DFT (PBEsol) gives Co (P63/mmc, No. 194) ([2-1-10] tensile deformation with full transverse and shear relaxation) a volume change (at 1% tensile strain) of 0.4 %, a volume change (at 2.5% tensile strain) of 1.0 %, a volume change (at 5% tensile strain) of 1.9 %, a volume change (at 6.2% tensile strain) of 2.3 %, a volume change (at 7.5% tensile strain) of 2.5 % and a volume change (at 8.1% tensile strain) of 2.7 %.

r2SCAN meta-GGA gives an O atom (bonded to 2 Ga and 1 Zn; 2.85 Å from the defect) at an O vacancy (charge +2; the missing O was bonded to 2 Ga and 1 Zn; nearest metals Ga at 1.7 Å, Ga at 2.0 Å, Zn at 2.3 Å, Ga at 2.6 Å and Ga at 2.7 Å) in amorphous gallium zinc oxide with an atomic Ga:Zn ratio of 1:1 (remark: such values missed their lab check; a learned potential made the glass) a quadrupole coupling C_Q of ¹⁷O of 5.80 MHz and a field-gradient asymmetry η of 0.27.